Computed values

1. TiVGe (I4/mmm), (001) surface, 13.8 Å film: r²SCAN+D3(BJ) theoretical Eg 0.0 eV
2. orthorhombic YPtAg(010) surface (Cmcm), 4.8 Å film: HSE06 theoretical Eg 0.0 eV
3. orthorhombic SrLa7 (Immm): HSE06 theoretical Eg 0.0 eV
4. cubic Sr8N4O(001) surface (F-43m), 10.8 Å film: r²SCAN theoretical Eg 0.0 eV